Calculated properties

Compound, Symmetry, Case, Theory, Remark, Result
gaseous OsMe2, -, name: dimethylosmium, ωB97M-V//ωB97X-D3(BJ), "the singlet is spin-contaminated, so the true gap is probably about twice this", electronic energy of the singlet relative to the triplet 0.39 eV
rutile-phase TiO2 containing 2 Sc in place of Ti and 2 Cl in place of O per 8 formula units, -, "lowest arrangement found, stress-free, space group Imma, the ideal rutile cell's axes a ≤ b, single domain at 0 K and fixed strain", GGA-PBEsol, the same calculation in r2SCAN+rVV10 missed its lab check; a very soft mode makes the permittivity uncertain along one axis; functionals disagree over twofold along one direction; its symmetry isn't settled; undoped rutile TiO2 comes out much too soft, lowest principal static permittivity 60.4; middle principal static permittivity 256; highest principal static permittivity 1520
reaction Ir(C2H4)2(acac)(g) + 0.05072 (CH3)3CNH2(g) → Ir(s) + 19/23 Hacac(g) + 0.2246 CH3CCH(g) + 2 C2H4(g) + 0.05072 HCN(g) + 8/23 CO(g), -, "Hacac: acetylacetone (enol), acac: acetylacetonate", ωB97M(2) with measured sublimation enthalpies, the same calculation in ωB97M-V missed its lab check, reaction enthalpy at 298 K 1.09 eV
Ni2Si, Pnma, Ni on Si's site, RPBE + defect scattering theory, not checked against measurements, residual resistivity in the dilute limit (averaged over directions) 18.8 μΩ cm per at.%
gas-phase reaction Hf(tBu)(OMe)3 → Hf(OMe)3 + tBu, -, -, PBE0-D3(BJ), not checked against measurements, bond dissociation enthalpy at 298 K 254.4 kJ/mol; reaction entropy at 298 K and 1 bar 224 J/(mol K)
V_O in a-In-Zn-O (In:Zn = 1:3), -, 153-atom model no. 3, HISS + transition-state theory with r2SCAN prefactors, a learned potential made the glass; not checked against measurements, "log10 of the defect's diffusivity in cm²/s (charge +2, at 100 °C) -26.4; log10 of the defect's diffusivity in cm²/s (charge +2, at 200 °C) -21.0; log10 of the defect's diffusivity in cm²/s (charge +2, at 300 °C) -17.6; log10 of the defect's diffusivity in cm²/s (charge +2, at 400 °C) -15.1"
ordered Hf0.5Zr0.5O2, #7, "substitutional Cu on the Hf site (Cu_{Hf}), polar orthorhombic phase, Hf and Zr in alternate (001) planes, charge +2, spin 3/2, about C1 symmetry, nucleus: O with 2 Zr at 2.09 Å, 1 O at 2.19 Å and 1 Hf at 2.65 Å, 3.56 Å from the atom with the most spin", r2SCAN on HSE06 geometries, "a lower, rearranged state exists", quadrupole coupling eQVzz/h of ¹⁷O -9.39 MHz; net spin on the atom (in its Voronoi cell) 0.594 electrons
titanium–indium neutral-atom pair in isolation, -, "different orbitals for different spins, lowest state found", scalar-relativistic r2SCAN, -, expectation value of S² (2 Å apart) 8.75; expectation value of S² (2.2 Å apart) 8.75; expectation value of S² (2.4 Å apart) 8.76
"substrate-free HfO2 film 8 cation layers thick, cut parallel to the (100) plane of the tetragonal P42/nmc crystal", -, "orientation given for a 3.6 × 3.6 × 5.2 Å bulk cell, each surface carrying 5 adsorbed H2O per 37 Å²", LDA on r2SCAN+rVV10 geometries, not checked against measurements; it may have no barrier to the lower form; some molecules are loosely bound and turn easily; sensitive to the arrangement of H; only metastable, magnitude of the difference between its faces' vacuum levels 0.00 eV
V_O in a-In-Ga-Zn-O (In:Ga:Zn = 3:1:1), -, "Δμ = 0 relative to ½O2, E_F = CBM, sample 8 with 168 atoms", HISS, a learned potential made the glass; not checked against measurements, formation energy at the most stable site (charge +2) 2.02 eV; formation energy at the most stable site (charge 0) 2.93 eV
AlN(10-10) surface with one terminal Al-F bond per top-layer Al and one terminal N-H bond per top-layer N, -, "etch step *AlF + HF(g) → *AlF-F + H (on 1 N) (HF splitting its H-F bond), in-plane cell area of 0.93 nm²", RPBE//r2SCAN+rVV10, not checked against measurements; a higher saddle may lie on the way; the saddle covers only a later part of the step; the saddle covers only part of the step, reverse barrier 1.11 eV
α-quartz SiO2(0001) with 9.7 geminal silanols per nm², -, "C atom (in C12H33N4Zr; bonded to 3 H and C; C-C 1.52 Å; one of 3 alike) of reacted Zr(NEtMe)4 (turned into C12H33N4Zr (with H from the slab, on O)), coverage 0.70 per nm²", r2SCAN+rVV10, other products may be lower, bond length C-H 1.09 Å; height above the adsorbate-free surface's top heavy atom 3.2 Å